Compound; Space group; Theory; ΔE_mix vs. C2/m PbMg4S3Se2 and C2/m PbMg4Te3Se2 [meV/atom]
monoclinic Mg4PbS2Se2Te; Cm; SOGGA; 10.59